Calculated properties

Compound & Symmetry & System & Functional & Total spin population on the O atoms [electrons] & Total spin population on the Si atoms [electrons] & Total spin population on the Sn atoms [electrons] \\
\hline
α-quartz SiO₂ & P3₂21, #154 & Sn at the Si position next to an O self-interstitial (Sn_Si–Oᵢ), Q = +2, S = 1, ~C1 & DD-PBE0 on HSE06 geometries & 1.98 & 0.02 & 0.00 \\